Computed values

Q: What does binary-encounter-Bethe (BEB) theory on G0W0 levels//ωB97X-D3(BJ) give for gaseous SnMeI3 (name: triiodo(methyl)tin) (remark: not checked against measurements)?
A: The total electron-impact ionization cross section at 10 eV is 0.143 Å², the total electron-impact ionization cross section at 12 eV is 2.61 Å², the total electron-impact ionization cross section at 15 eV is 7.08 Å², the total electron-impact ionization cross section at 20 eV is 13.1 Å², the total electron-impact ionization cross section at 30 eV is 20.0 Å² and the total electron-impact ionization cross section at 50 eV is 23.7 Å².

Q: What does r2SCAN+rVV10 give for Ga-doped m-Hf0.75Zr0.25O2 (P21/c), 12.5 cat% Ga, with 3.12% compensating O vacancies (no applied stress, one SQS realization with cell contents Hf21Zr7Ga4O62) (remark: not checked against measurements)?
A: The energy relative to the polar Pca21 phase is -17.5 meV per formula unit.

Q: What does PBEsol on HSE06 geometries give for Mn incorporated on the Si sublattice (Mn(Si)) in disilicon dinitride oxide [Cmc21, #36] (charge -1, spin 2, about C1 symmetry, nucleus: Si with 1 O at 1.64 Å and 3 N at 1.68 to 1.74 Å, 3.16 Å from the atom with the most spin)?
A: The net spin on the atom (in its Voronoi cell) is 0.014 electrons.

Q: What does r2SCAN+rVV10 give for an orthorhombic (Pca2_1) Hf0.5Zr0.5O2(111) ferroelectric capacitor with Ru(0001) electrodes at zero bias (6 cation planes thick, ordered alloy, hcp Ru strained to fit the film, abrupt single-domain model, polarization counted from cubic fluorite, with V in place of all the outermost cations and 1/2 O added for each outermost cation at its top interface) (remark: not checked against measurements; sensitive to spin; such voltages were far off in lab checks, mostly with the wrong sign)?
A: The built-in voltage (top electron barrier minus bottom, at zero displacement field) is 0.28 V.